Y-substituted wurtzite GaN (8.33% cation-site substitution) ((0001) film, -1% epitaxial strain, one Ga44Y4N48 SQS supercell) was studied in DFT (PBEsol) (remark: not checked against measurements), where its thickness-extensional coupling factor squared, k_t² equals 2.4 %.

Within DD-r2SCAN, Be on Si's site in 4H-SiC (space group P63mc) (on the hexagonal site of Si, net spin 1 μB at charge -1 and 0 μB at charge -2) (remark: such values missed their lab check) is found to have an Eem for electron capture at q = -1 (vertical, if radiative) of 1.40 eV, an E_opt (vertical), electron photoionization to the conduction band from charge -2 of 2.74 eV, a vertical optical emission energy, defect to valence band, charge -2 before capture of 0.76 eV and a vertical photoionization energy for hole emission from charge state -1 of 2.10 eV.